We ran HSE06 hybrid DFT on Mo₂W₅Nb [I4/mmm, no. 139] and found that its mean density of states in a window of roughly ±0.2 eV centred on E_F is 0.343 states/eV per atom, its Hill-averaged shear modulus G_H is 142.8 GPa, its VRH-averaged elastic modulus E is 370.7 GPa, its elastic stiffness coefficient c11 is 548.3 GPa, its elastic stiffness coefficient c12 is 186.9 GPa and its elastic stiffness coefficient c13 is 180.6 GPa.
When Cd₂ZnMgS₂Se₂ [Pm, no. 6] is calculated with DFT (PBEsol), the polycrystalline longitudinal sound velocity is 4.250 km/s, the v_t (polycrystal) is 2.033 km/s and the Debye temperature from elastic constants is 234.9 K.
We ran DFT (PBEsol) on IrKSe₂ [R3m, no. 160] and found that its V/N is 22.5 Å³ per atom.
When RhWTa₂ [Fm-3m, no. 225] is calculated with DFT-LDA, the elastic stiffness coefficient c44 is 110.9 GPa, the Voigt-Reuss-Hill Poisson ratio ν_VRH is 0.333, the polycrystalline longitudinal sound velocity is 4.936 km/s, the v_t (polycrystal) is 2.470 km/s and the Debye temperature from elastic constants is 328.8 K.
We ran HSE06 hybrid DFT on L12 TiPd3 [Pm-3m] (-1% biaxial strain in the (001) plane) (remark: without LO-TO splitting) and found that its highest phonon wavenumber at q = 0 (without LO–TO splitting) is 226 cm^-1.
We ran DFT (PBEsol) on ZnSc₂GeO₆ [R3, no. 146] and found that its E_f is -2.60 eV per atom.
We ran DFT-LDA on SrCa2Zn [P4/mmm] and found that its calculated bandgap is 0.00 eV.
We ran r²SCAN+rVV10 on SnGe₂Se₆ [C2/m, no. 12] (on the lattice of SnPt2Se6) (remark: without LO-TO splitting) and found that its highest phonon wavenumber at q = 0 (without LO–TO splitting) is 271 cm^-1.